{"compound": "TiTaCr4", "space_group": "#216", "system": "+2% (110) biaxial strain, out-of-plane dimension fixed", "method": "DFT-r2SCAN", "density of states N(E) averaged over approximately EF ± 0.2 eV [states/eV per atom]": 0.580, "strain energy Es [meV per atom]": 17.17, "mean in-plane stress (negative in compression) [GPa]": 9.782}
{"compound": "LuZnAl", "space_group": "#74", "method": "r²SCAN+SOC", "remark": "doubtful: the average over energy may be far from the value at the Fermi level itself, and can even change the other way", "density of states N(E) averaged over approximately EF ± 0.2 eV [states/eV per atom]": 0.577}
{"compound": "ScZrIn", "space_group": "#107", "method": "DFT-HSE06", "density of states N(E) averaged over approximately EF ± 0.2 eV [states/eV per atom]": 0.509, "Fermi-surface average of vF [10⁵ m/s]": 4.518, "VRH shear modulus G [GPa]": 43.45, "Young's modulus E in the Hill approximation [GPa]": 111.0, "stiffness matrix element C11 [GPa]": 142.0, "stiffness matrix element C12 [GPa]": 37.34}
{"compound": "ZrHf2NbN4", "space_group": "#123", "method": "LDA (VWN)", "density of states N(E) averaged over approximately EF ± 0.2 eV [states/eV per atom]": 0.350}
{"compound": "NbNiSi", "space_group": "#139", "system": "lattice parameters set to ZrNiSi values", "method": "HSEsol+SOC", "density of states N(E) averaged over approximately EF ± 0.2 eV [states/eV per atom]": 0.421}
{"compound": "CoNi5", "space_group": "#189", "system": "lattice parameters set to CoPd5 values", "method": "DFT-HSE06", "remark": "doubtful: the run may have ended in a false, metastable or unconverged electronic or spin state", "density of states N(E) averaged over approximately EF ± 0.2 eV [states/eV per atom]": 0.427, "spin polarization near EF [%]": -40.71, "largest atomic spin magnetic moment [μ_B]": 2.199}
{"compound": "HgCd2Sn2Te5", "space_group": "Imm2", "system": "on the lattice of HgPb2Sn2Te5", "method": "v2-sregTM", "density of states N(E) averaged over approximately EF ± 0.2 eV [states/eV per atom]": 0.284}
{"compound": "Sc3Co2Ga", "space_group": "#123", "method": "DFT (LDA)", "density of states N(E) averaged over approximately EF ± 0.2 eV [states/eV per atom]": 0.657, "largest atomic spin magnetic moment [μ_B]": 0.000}
{"compound": "GeSiC", "space_group": "#156", "system": "pressure: 12 GPa", "method": "rMGGAC", "density of states N(E) averaged over approximately EF ± 0.2 eV [states/eV per atom]": 0.164}
{"compound": "NbMoSeTe3", "space_group": "P3m1", "system": "-3% biaxial strain in the (0001) plane", "method": "DFT-HSE06", "density of states N(E) averaged over approximately EF ± 0.2 eV [states/eV per atom]": 0.144, "spin polarization near EF [%]": -34.65, "largest atomic spin magnetic moment [μ_B]": 0.544}
{"compound": "MgNi2Ga", "space_group": "#123", "system": "lattice parameters set to MgPd2Ga values", "method": "DFT-r2SCAN", "density of states N(E) averaged over approximately EF ± 0.2 eV [states/eV per atom]": 0.478, "Fermi-surface average of vF [10⁵ m/s]": 5.230, "spin polarization near EF [%]": -10.37, "largest atomic spin magnetic moment [μ_B]": 0.277}
{"compound": "YNi2GeP", "space_group": "#107", "method": "DFT (LDA)", "density of states N(E) averaged over approximately EF ± 0.2 eV [states/eV per atom]": 0.430}
{"compound": "half-Heusler ScPtSn", "method": "mBEEF", "density of states N(E) averaged over approximately EF ± 0.2 eV [states/eV per atom]": 0.834, "Fermi-surface average of vF [10⁵ m/s]": 3.836}
{"compound": "AgSc2In", "space_group": "#123", "method": "DFT-HSE06", "density of states N(E) averaged over approximately EF ± 0.2 eV [states/eV per atom]": 0.516}
{"compound": "PtNi5", "space_group": "#187", "system": "biaxially strained by +0.75% in the (0001) plane", "method": "HSEsol", "density of states N(E) averaged over approximately EF ± 0.2 eV [states/eV per atom]": 0.402, "spin polarization near EF [%]": -37.62, "largest atomic spin magnetic moment [μ_B]": 1.278}
{"compound": "CoNiAgIr", "space_group": "#25", "method": "MS-PBEl", "density of states N(E) averaged over approximately EF ± 0.2 eV [states/eV per atom]": 0.885, "Fermi-surface average of vF [10⁵ m/s]": 3.139, "spin polarization near EF [%]": -38.17, "largest atomic spin magnetic moment [μ_B]": 2.064}